Task: estimate the r2SCAN+rVV10 result for (001)-oriented polar orthorhombic Hf0.5Zr0.5O2 (space group Pca2_1) between short-circuited titanium-terminated TiN(111) electrodes (8 cation planes thick, ordered alloy, rock-salt TiN strained to fit the film, abrupt single-domain model, polarization counted from cubic fluorite, with Ti in place of all the outermost cations at its top interface, polarized toward the top interface, at the interface that the polarization points away from) (remark: not checked against measurements; the film became distorted at an interface).
Answer: areal density of contacts from the film's O to the electrode's Ti 22.7 per nm², shortest length of contacts from the film's O to the electrode's Ti 2.08 Å, mean length of contacts from the film's O to the electrode's Ti 2.16 Å, areal density of contacts from the film's Zr to the electrode's Ti 13.9 per nm², shortest length of contacts from the film's Zr to the electrode's Ti 2.90 Å and mean length of contacts from the film's Zr to the electrode's Ti 3.47 Å

Q: What does r2SCAN+rVV10 give for t-BaTiO3(001) (space group P4mm) between TiN(001) electrodes in short circuit (16 cation planes thick, ending in TiO2 below and BaO above, rock-salt TiN strained to fit the film, abrupt single-domain model, polarized away from the top interface, at the interface that the polarization points away from) (remark: not checked against measurements; the electrode is strained by up to 6.1%)?
A: The areal density of contacts from the film's O to the electrode's Ti is 6.4 per nm², the shortest length of contacts from the film's O to the electrode's Ti is 1.81 Å, the mean length of contacts from the film's O to the electrode's Ti is 1.81 Å, the areal density of contacts from the film's Ba to the electrode's Ti is 31.8 per nm², the shortest length of contacts from the film's Ba to the electrode's Ti is 3.27 Å and the mean length of contacts from the film's Ba to the electrode's Ti is 3.62 Å.